Computed values

- Ba2InO3Br in P4/nmm, No. 129, +1% biaxial strain in the (001) plane: r2SCAN+D3(BJ) static dielectric constant 21.5
- YSc3S8 in P1: r²SCAN static dielectric constant 13.4
- BaHfP2O8 in P-3m1, No. 164, +0.75% biaxial strain in the (0001) plane: r²SCAN static dielectric constant 13.8
- GeSiO4 in Cmmm, No. 65: PBEsol static dielectric constant 12.5
- Bi3O4I in P4/mmm, No. 123: r²SCAN static dielectric constant 42.0
- AuAlSiSe4 in I-4: PBEsol static dielectric constant 11.8
- Ga4AlP3As2 in R3m, No. 160, +1.5% biaxial strain in the (10-10) plane: PBEsol (remark: doubtful) static dielectric constant 13.5
- KHI2 in I4/mcm, No. 140, +3% biaxial strain in the (001) plane, other dimensions held: PBEsol static dielectric constant 10.5
- SrCoO6Br in P312, No. 149, +1% uniaxial strain along [0001]: r²SCAN static dielectric constant 10.2
- RhAl3S6 in R-3, No. 148: r²SCAN static dielectric constant 15.7
- RbLiMgSe2 in I-4m2, No. 119: r²SCAN static dielectric constant 8.6
- LuFCl2 in C2/c, No. 15: PBEsol static dielectric constant 11.0
- MgZnCdSe2Te in P1, No. 1: PBEsol (remark: doubtful) static dielectric constant 9.9
- Cs3RbCu2As2 in Pm, No. 6: r²SCAN (remark: doubtful) static dielectric constant 12.0
- NaMgAsO4 in I-4, No. 82, at 5 GPa: r²SCAN static dielectric constant 4.7
- Cu3PSe4 (copper selenophosphate) in I-42m, No. 121: LDA+U (remark: doubtful) static dielectric constant 12.5
- CuAlI4 in I-4, No. 82: N12 static dielectric constant 5.2
- SrNiSeO6 in P312, No. 149: SG4 (remark: doubtful) static dielectric constant 11.3
- Cs3RbN6Br2 in P4: r²SCAN static dielectric constant 6.4
- KCuCl2 in I-42d, No. 122, +1.5% biaxial strain in the (001) plane: PBEsol static dielectric constant 9.7
- Al2GeSe in I-42d, +3% biaxial strain in the (001) plane, other dimensions held: PBEsol (remark: doubtful) static dielectric constant 15.1
- BaSe2 (barium diselenide) in I4/mmm, No. 139: PBEsol (remark: doubtful) static dielectric constant 13.5
- MgSe in P3m1: r²SCAN static dielectric constant 6.7
- BaSrCa2S8 in P2: PBEsol static dielectric constant 11.3
- Cs3RbTe2 in P-4m2, +0.75% biaxial strain in the (001) plane: PBEsol static dielectric constant 6.3
- CaSc2TiO6 in R-3, No. 148: r²SCAN static dielectric constant 20.6
- Mg3PBrI2 in Pm, No. 6: r²SCAN static dielectric constant 6.4
- GaAsS4 in I-4, No. 82, at 4.5 GPa: r²SCAN static dielectric constant 9.5
- K2MgGeSe4 in I-42m, +3.6% biaxial strain in the (110) plane, other dimensions held: PBEsol static dielectric constant 9.6
- BaSr3Sb2O in I4mm, No. 107: PBEsol (remark: doubtful) static dielectric constant 20.6
- Al2Se3 (dialuminum triselenide) in Cc, No. 9: r²SCAN static dielectric constant 8.4
- Mg2SiGePSb3 in P1, No. 1: r²SCAN (remark: doubtful) static dielectric constant 13.3